## ferroelectric orthorhombic HfO2, Sr_Hf-Ti_Hf pair
DFT-HSE06 results
remark: the host may rearrange around Sr_Hf–Ti_Hf(+2); the host may rearrange around Sr_Hf(+2); the host may rearrange around Ti_Hf(+2)
pairing energy (Fermi level at the host's own trapped hole's level, energy released on pairing): 0.29 eV